Computed values

[r²SCAN+rVV10 shifted to the HSE06 gap] Rb2LiNp3S8 in P1: zero-frequency electronic refractive index = 2.36, electronic dielectric constant = 5.58, real part of the complex refractive index at 589 nm = 2.34, optical anisotropy Δn in the long-wavelength limit = 0.451, birefringence at 589 nm = 0.785, energy at which direct absorption first reaches 1 per micrometre = 1.54 eV
[r²SCAN+rVV10] Cs₃SbSe₃ in P2₁3: Sb-site V_zz = -23.6 ×10²¹ V/m², (V_xx − V_yy)/V_zz at the Sb site = 0.00, magnitude of C_Q(Sb) = 310 MHz, highest zero-field quadrupole resonance frequency of the Sb nuclei = 93.1 MHz, Se-site V_zz = 34.6 ×10²¹ V/m², (V_xx − V_yy)/V_zz at the Se site = 0.10
[r2SCAN meta-GGA] Ca₂ScIrO₆ in C2/m: saturation magnetisation μ_0M_s = 0.19 T, degree of spin polarisation at the Fermi energy = -100 %
[HSE06 hybrid DFT] Na6CoBr8 in R-3m: maximum absolute site-projected moment within Co spheres = 2.71 μ_B